1. NiSi (nickel monosilicide) in #62, indium atoms randomly occupying silicon lattice sites, 3.1 per 100 lattice sites, or 6% of the Si sites, atoms at rest, averaged over directions: PBEsol + Kubo-Greenwood (remark: the extrapolation to zero broadening is over 20% unsure) ρ_res 11.5 μΩ-cm, ρ_res/c (c = defect concentration) 3.7 μΩ cm per % of sites
2. TiSi2 (titanium disilicide) in #70, chlorine atoms randomly occupying silicon lattice sites, 6.2 per 100 lattice sites, or 9% of the Si sites, atoms at rest, averaged over directions: PBEsol + Kubo-Greenwood ρ_res 102 μΩ-cm, ρ_res/c (c = defect concentration) 16 μΩ cm per % of sites
3. RuAl (ruthenium monoaluminide) in #221, rhenium atoms randomly occupying aluminum lattice sites, 2.8 per 100 lattice sites, or 6% of the Al sites, atoms at rest, averaged over directions: LDA + Kubo-Greenwood on PBEsol geometries ρ_res 17.0 μΩ-cm, ρ_res/c (c = defect concentration) 6.0 μΩ cm per % of sites
4. YSi in Cmcm, randomly placed Y atoms on Si sites, 6.2 per 100 lattice sites, or 12% of the Si sites, atoms at rest, averaged over directions: LDA + Kubo-Greenwood on PBEsol geometries ρ_res 175 μΩ-cm, ρ_res/c (c = defect concentration) 28 μΩ cm per % of sites
5. Al (aluminium) in #225, molybdenum atoms randomly occupying aluminum lattice sites, 5.8 per 100 lattice sites, atoms at rest, averaged over directions: r2SCAN + Kubo-Greenwood on PBEsol geometries ρ_res 47.3 μΩ-cm, ρ_res/c (c = defect concentration) 8.2 μΩ cm per % of sites
6. Ni3Al (trinickel aluminide) in #221, nickel atoms randomly occupying aluminum lattice sites, 2.9 per 100 lattice sites, or 12% of the Al sites, begun with parallel moments, atoms at rest, averaged over directions, two spin channels in parallel: PBEsol + Kubo-Greenwood (remark: the extrapolation to zero broadening is over 20% unsure; spin mixing could raise it; spin-orbit coupling, which is left out, would probably raise it; functionals differ widely on it; any ferromagnetism of this host is weak, and may not be real) ρ_res 36.6 μΩ-cm, ρ_res/c (c = defect concentration) 13 μΩ cm per % of sites
7. NiAl in Pm-3m, randomly placed Cl atoms on Ni sites, 2.8 per 100 lattice sites, or 6% of the Ni sites, atoms at rest, averaged over directions: r2SCAN + Kubo-Greenwood on PBEsol geometries ρ_res 46.8 μΩ-cm, ρ_res/c (c = defect concentration) 17 μΩ cm per % of sites
8. amorphous Ru30Ta45C25, melt-quenched, atoms at rest: LDA + Kubo-Greenwood on PBEsol geometries (remark: the same calculation in r2SCAN missed its lab check on glasses; a learned potential made the glass) residual dc resistivity 173 μΩ-cm
9. CuAl2 (copper dialuminide) in #140, gallium atoms randomly occupying aluminum lattice sites, 24.8 per 100 lattice sites, or 37% of the Al sites, atoms at rest, averaged over directions: PBEsol + Kubo-Greenwood (remark: may be somewhat high, as the method gives the perfect crystal a resistivity too) ρ_res 4.0 μΩ-cm, ρ_res/c (c = defect concentration) 0.16 μΩ cm per % of sites
10. Cu2Al3 in P-3m1, antisite disorder, long-range order parameter 0.00, where 1 is ordered and 0 random, atoms at rest, averaged over directions: PBEsol + Kubo-Greenwood (remark: not checked against measurements; the lattice partly rebuilt itself on relaxing; a cell changed shape, which a film might not allow; not fully relaxed) ρ_res 51.5 μΩ-cm
11. Ru in P63/mmc, randomly placed Pt atoms on Ru sites, 3.1 per 100 lattice sites, atoms at rest, averaged over directions: LDA + Kubo-Greenwood on PBEsol geometries ρ_res 3.2 μΩ-cm, ρ_res/c (c = defect concentration) 1.0 μΩ cm per % of sites
12. NiSi2 (nickel disilicide) in #225, copper atoms randomly occupying silicon lattice sites, 12.1 per 100 lattice sites, or 18% of the Si sites, atoms at rest, averaged over directions: LDA + Kubo-Greenwood on PBEsol geometries (remark: over 15% unsure, as the sampled cells differ) ρ_res 43.6 μΩ-cm, ρ_res/c (c = defect concentration) 3.6 μΩ cm per % of sites